beta-ZrF4 (100), ligand transfer F* + SiCl(CH3)3 → Cl* + SiF(CH3)3, which hands Cl to a top Zr atom (originally bonded to 6 F), 1.54 nm² supercell by r2SCAN+rVV10 => Cl-Zr separation at the saddle point (bond formed in the reaction) 2.49 Å, Si-F separation at the saddle point (bond formed in the reaction) 2.14 Å, interatomic Si-Cl distance in the activated complex (bond cleaved by the reaction) 2.61 Å, interatomic F-Zr distance in the activated complex (bond cleaved by the reaction) 2.03 Å, lower bound on the imaginary-mode wavenumber of the transition state 179 1/cm
F-covered monoclinic ZrO2(-111), 18.0 F atoms/nm², ligand transfer F* + AlCl(CH3)2 → Cl* + AlF(CH3)2, which hands Cl to a top Zr atom (originally bonded to 5 F and 3 O), 1.33 nm² supercell by r2SCAN+rVV10 (remark: the starting site has a lower form; the surface is metastable, as it has a lower form) => Cl-Zr separation at the saddle point (bond formed in the reaction) 2.76 Å, Al-F separation at the saddle point (bond formed in the reaction) 1.75 Å, interatomic Al-Cl distance in the activated complex (bond cleaved by the reaction) 3.23 Å, interatomic F-Zr distance in the activated complex (bond cleaved by the reaction) 2.13 Å, lower bound on the imaginary-mode wavenumber of the transition state 60 1/cm